Simulation summary

At the TASK level, V_In near the Al2O3/In-terminated InP(001) interface (interface 1 (Al2O3 on the upper cation-terminated (001) face of InP), 3.5 Å into InP, bonded to 4 P) (remark: one site in one model; a metastable level in HSE06; includes a wider rearrangement of the stack; the same calculation in HSE06 missed its lab check) shows a (-1/-2) charge transition level above the VBM of InP of 1.27 eV.
At the TASK level, a near-interface oxygen vacancy in the HfO2/In-terminated InP(001) stack (2.1 Å into the amorphous HfO2 from interface 1, the upper cation-terminated (001) face of InP against HfO2, at a site bonded to 3 Hf) (remark: one site in one model; a metastable level in HSE06; includes a wider rearrangement of the stack; the carrier is trapped on other atoms nearby; not converged with the cell's size; the same calculation in HSE06 missed its lab check) shows a (+1/0) charge transition level above the VBM of InP of 0.74 eV.
At the HSE06 hybrid DFT level, As substituting for Ga near the pseudomorphic In0.5Ga0.5As/InP(001) interface (in In0.5Ga0.5As, 5.2 Å from interface 1, bonded to 4 As atoms) (remark: one site in one model; this method missed its lab check) shows a (+1/0) charge transition level above the VBM of InP of 0.94 eV and a thermodynamic transition level (+1/0), energy below the conduction band edge of InP of 0.38 eV.